Computed values

compound  space group  theory  remark  result
Mo₃Si–InGaP₂(001) interface  -  r²SCAN with HSE06 band edges  this method failed a lab check: a barrier's change between two contacts on one III–V crystal; this method failed a lab check: a barrier's change between two nitrides or other such compounds on Si or Ge  electron Schottky barrier 0.775 eV; hole Schottky barrier 0.958 eV
Ir(111) on top of baddeleyite-structured ZrO₂(111)  -  r²SCAN+rVV10 with HSE06 band edges  -  electron Schottky barrier 1.93 eV
In(101)/InGaAs₂(112) [zincblende (110)] junction  -  r²SCAN+rVV10  -  shortest interfacial contact distance 2.70 Å; interface dipole Δ -0.693 eV
WSi₂(101)/rhombohedral Al₂O₃(0001) junction  -  r²SCAN+rVV10  this method failed a lab check: work of separation  work of separation 1.36 J/m²
Bi₂Se₃(0001)/ε-GaSe(0001) junction  -  r²SCAN+rVV10  -  work of separation 0.212 J/m²; shortest interfacial contact distance 3.52 Å; interface dipole Δ 0.188 eV
Rb2HfS3  Pnma  DFT (r2SCAN)  -  G 12 GPa; Young's modulus E 31 GPa
Ni(001) on top of Sr-terminated SrZrO₃(101)  -  r²SCAN+rVV10 with HSE06 band edges  -  electron Schottky barrier 2.03 eV
P-4m2 AlGaAs2(100) [zincblende (110)] on C2/m Ga2O3(100)  -  r²SCAN+rVV10  -  work of separation 0.867 J/m²; shortest interfacial contact distance 1.82 Å; interface dipole Δ 0.568 eV